Q: What does HSE06 on r2SCAN geometries give for an O atom (neighbours Ga at 1.85 Å (which has 4 O), In at 2.18 Å (6 O), In at 2.26 Å (6 O), In at 2.64 Å (4 O); 2.97 Å from the defect) at an O vacancy (charge +1; the missing O was bonded to 2 In and 1 Ga; nearest metals In at 1.9 Å, In at 2.0 Å, Ga at 2.6 Å, Ga at 2.7 Å and In at 3.5 Å) in amorphous-phase InGaZnO4 (remark: a learned potential made the glass)?
A: The s-channel spin population in the atom's projector augmented-wave sphere is 0.005 electrons and the p-orbital spin population in the atom's PAW sphere is 0.034 electrons.